Task: estimate the HSE result for neutral interstitial O in Ga2MgN4Sn in No. 6 (simulation box of 32 atoms).
Answer: max. displacement of host atoms 0.492 Å

Q: What does GGA-PBEsol give for BeK2O2 in No. 14?
A: The volume is 15.8 Å^3/atom.

Q: What does TM give for an atomically thin sheet of Te4VZr in No. 10 (1L) (remark: doubtful: it includes the strain energy of another functional's geometry)?
A: The E_f is -0.56 eV per atom.

Task: estimate the HSEsol result for a substitutional S impurity at the Br site in Br3RhTe6 in No. 167 (1 in every 12 substituted).
Answer: calculated largest gap near E_F 1.321 eV, net μ_spin per cell 1 Bohr magnetons and largest on-site spin moment 0.129 Bohr magnetons

Q: What does SevenNet-l3i5 (machine-learned potential) give for a neutral N interstitial in Sr2Cu3Al6 in P31m (33-atom cell, from the pure elements)?
A: The E_f is -0.91 eV.

Task: estimate the DFT-LDA result for the (110) face of Co4Ga5Mn in No. 123 (d_slab = 5.9 Å).
Answer: workfunction 4.88 eV

Task: estimate the HSE result for the (110) face of LaO6OsRb2 in No. 225 (d_slab = 6.0 Å).
Answer: workfunction 3.57 eV

Task: estimate the r2SCAN+rVV10 result for an atomically thin sheet of ordered WSe0.5Te1.5 in No. 26 (1L).
Answer: average nearest-neighbor distance ⟨d_NN⟩ 2.627 Å, thickness t measured between outermost atomic centres 3.678 Å, unit-cell parameter a 3.476 Å and lattice constant b 6.014 Å

Q: What does GGA-PBEsol give for Pt4Si4Ti3 in No. 71?
A: The E_f is -0.90 eV per atom.

Task: estimate the PBEsol+D3(BJ) result for BaTeSe2 in P4mm.
Answer: E_f -1.09 eV per atom

Task: estimate the r²SCAN result for the (11-20) face of BaSb2Th in No. 166 (d_slab = 4.6 Å).
Answer: average nearest-neighbor distance ⟨d_NN⟩ 3.132 Å, separation of the film's two opposite outermost atomic planes 2.456 Å and closest atom–atom distance 3.032 Å

Q: What does r²SCAN give for the (0001) face of FeNi3 in No. 194 (d_slab = 8.0 Å)?
A: The average DOS within approximately ±0.2 eV of the Fermi level is 0.666 states/eV per atom, the spin polarisation in the vicinity of the Fermi level is -57.18 % and the largest on-site spin moment is 3.250 Bohr magnetons.